Simulation summary

GGA-PBEsol gives Ba$_2$Cu$_4$Sn$_3$Bi [P-4m2] (in the Ba$_2$Pd$_4$Sn$_3$Bi lattice) a bulk modulus of 52 GPa. GGA-PBEsol gives TiCo$_3$B$_2$ [P6/mmm] a bulk modulus of 269 GPa. EAM (force field) gives Fe$_4$Pt$_3$Ag$_2$ [C2/m] a bulk modulus of 191 GPa. PET-MAD-S 1.6 (machine-learned potential) predicts that Nb$_2$Ge [I4/mcm] has a bulk modulus of 161 GPa.